## Sc3SiB5 (Cmcm)
r2SCAN meta-GGA results
net moment: 0.00 μB/atom

## KTaSeS (P63mc)
r2SCAN+rVV10 results
net moment: 0.00 μB/atom

## NbMn6FeAs2 (P4mm)
r2SCAN meta-GGA results
net moment: 1.48 μB/atom

## KZr2V3O12 (R-3c)
r2SCAN meta-GGA results
net moment: 0.00 μB/atom